Calculated properties

* Na2PdS2 (Cmc21): DFT-r2SCAN maximum longitudinal piezoelectric coefficient e_33* 0.09 C/m2, maximum longitudinal piezoelectric strain coefficient 5.1 pC/N, maximum shear piezoelectric coefficient d 11.5 pC/N, magnitude of the hydrostatic piezoelectric coefficient d_h 0.1 pC/N, largest longitudinal piezoelectric voltage constant 45.7 mV m/N, maximum thickness-mode electromechanical coupling coefficient k_t² 0.1 %
* Rb4Al2S5 (Pna21): r2SCAN+rVV10 and r2SCAN maximum longitudinal piezoelectric coefficient e_33* 0.18 C/m2, magnitude of the hydrostatic piezoelectric coefficient d_h 1.3 pC/N, largest effective e_31 of a substrate-clamped film 0.31 C/m2, (e_31,f²/ε)_max 1.4 GPa